First-principles data

At the r2SCAN meta-GGA level, interstitially dissolved C at the (101)[010] symmetric tilt boundary in θ-CuAl2 (one segregated atom for every 0.92 nm² of boundary) (remark: not checked against measurements; a lower structure of the clean boundary exists) shows a segregation energy from an interstitial site in bulk CuAl2 (negative if bound) (most stable site) of -0.64 eV.